Calculated properties

We ran r2SCAN on VCrAsO6 (C2, No. 5) and found that its density is 5.25 g/cc, its formation energy with respect to competing phases is 86 meV atom⁻¹ and its cohesion energy is 5.12 eV/atom.

When Ti2SeS3 (P3m1) is calculated with r2SCAN+rVV10, the enthalpy of formation is -1.46 eV/atom.

We ran HSE06 on Tl2PtF6 (P-3m1) and found that its net magnetization is 0.00 μ_B/atom.

When CeB4 (cerium tetraboride) (P4/mbm, No. 127) (no spin) is calculated with r2SCAN, the theoretical E_gap is 0.00 eV.

We ran r2SCAN on Pt2NiFe5 (P-4m2, No. 115) and found that its net magnetization is 2.08 μ_B/atom.

We ran HSE06 on Sn2BaCl6 (C2/m, No. 12) and found that its theoretical E_gap is 3.88 eV.

When V3MgO6 (R3, No. 146) is calculated with r2SCAN+rVV10, the average volume per atom is 9.8 Å³/atom.

We ran r2SCAN on Ru2PrP2 (I4/mmm, No. 139) and found that its rigidity modulus is 72 GPa and its elastic modulus (E) is 180 GPa.